First-principles data

compound  space group  method  result
Ta5Au  Cmmm, no. 65  PBEsol  compression modulus 215 GPa
Ti13O22  Cmce  r²SCAN  volume per atom 11.5 Å³/atom